Compound; Space group; Case; Theory; Average DOS within approximately ±0.4 eV of the Fermi level [states/eV per atom]
Ru2ZnGa; #139; on the lattice of Fe2ZnGa; PBEsol; 0.865